Computed values

compound, case, theory, remark, initial-state Zn 1s binding-energy shift (relative to its element's mean in the defect-free film) [eV], initial-state Zn 1s binding-energy shift (relative to the same atom without the defect) [eV]
low-density a-InGaZnO4 model with ρ = 4.75 g·cm⁻³, "Zn atom (bonded to 4 O; 2.87 Å from the defect) at an O vacancy holding one H (charge +1; as H on metal; the missing O was bonded to 2 In and 1 Zn; nearest metals In at 2.1 Å, Zn at 2.5 Å, In at 2.6 Å, Zn at 2.9 Å and Zn at 3.7 Å)", r²SCAN, "not checked against measurements; a learned potential made the glass; without the cell's charged background, about 0.2 eV higher per unit of positive charge; with the core hole its sign may differ", 0.80, 0.15